TlCuO [I4$_1$/a, no. 88], temperature: 900, bands: hse06, carriers: electrons, doping: 19 by strained cells' stresses (r2SCAN+U) -> longitudinal elastic modulus (AMSET input) 28 GPa
Cu5Sc3Se7 [P3], temperature: 300, bands: hse06, carriers: electrons, doping: 19 by strained cells' stresses (r2SCAN+rVV10) -> longitudinal elastic modulus (AMSET input) 123 GPa
ScSiSe$_3$ [R$\bar{3}$, no. 148], temperature: 300, bands: hse06, carriers: electrons, doping: 19 by strained cells' stresses (r2SCAN+rVV10) -> longitudinal elastic modulus (AMSET input) 59 GPa
Pd$_3$SnO$_8$ [P2$_1$/c, no. 14], temperature: 900, bands: hse06, carriers: electrons, doping: 19 by strained cells' stresses (r2SCAN) -> longitudinal elastic modulus (AMSET input) 324 GPa
Cs$_2$NiTe$_2$ [Pbam, no. 55], temperature: 600, bands: hse06, carriers: electrons, doping: 21 by strained cells' stresses (r2SCAN+rVV10) -> longitudinal elastic modulus (AMSET input) 43 GPa
AuAlGeTe$_4$ [I$\bar{4}$, no. 82], temperature: 600, bands: hse06, carriers: holes, doping: 19 by strained cells' stresses (r2SCAN+rVV10) -> longitudinal elastic modulus (AMSET input) 60 GPa
ordered Cs$_{0.5}$Na$_{0.5}$SnSb [R3m, no. 160] by strained cells' stresses (r2SCAN+rVV10) -> longitudinal elastic modulus (AMSET input) 47 GPa
CsScTe$_2$ [R$\bar{3}$m, no. 166], temperature: 900, bands: hse06, carriers: electrons, doping: 19 by strained cells' stresses (r2SCAN) -> longitudinal elastic modulus (AMSET input) 57 GPa
CsCu3O2 [P-3m1], temperature: 300, bands: hse06, carriers: holes, doping: 19 by strained cells' stresses (r2SCAN+U) -> longitudinal elastic modulus (AMSET input) 36 GPa
ordered In$_{0.5}$Al$_{0.5}$P [I$\bar{4}$2d, no. 122], temperature: 300, bands: hse06, carriers: electrons, doping: 19 by strained cells' stresses (r2SCAN+rVV10) -> longitudinal elastic modulus (AMSET input) 137 GPa
CuCdAuSiTe$_4$ [I$\bar{4}$, no. 82], temperature: 600, bands: hse06, carriers: electrons, doping: 19 by strained cells' stresses (r2SCAN+rVV10) -> longitudinal elastic modulus (AMSET input) 83 GPa
Ag$_2$MgSnTe$_4$ [I$\bar{4}$, no. 82], temperature: 900, bands: hse06, carriers: electrons, doping: 19 by strained cells' stresses (r2SCAN+rVV10) -> longitudinal elastic modulus (AMSET input) 59 GPa
Ag$_2$ZnSiTe$_4$ [I$\bar{4}$, no. 82], temperature: 600, bands: hse06, carriers: electrons, doping: 19 by strained cells' stresses (r2SCAN+rVV10) -> longitudinal elastic modulus (AMSET input) 73 GPa
Pb4AsP3 [P-3], temperature: 600, bands: hse06, carriers: holes, doping: 19 by strained cells' stresses (r2SCAN+rVV10) -> longitudinal elastic modulus (AMSET input) 47 GPa
HgZnGeTe4 [I-4], temperature: 600, bands: hse06, carriers: electrons, doping: 19 by strained cells' stresses (r2SCAN+rVV10) -> longitudinal elastic modulus (AMSET input) 58 GPa
Li4BaSe3 [R-3m], temperature: 300, bands: hse06, carriers: holes, doping: 19 by strained cells' stresses (r2SCAN+rVV10) -> longitudinal elastic modulus (AMSET input) 70 GPa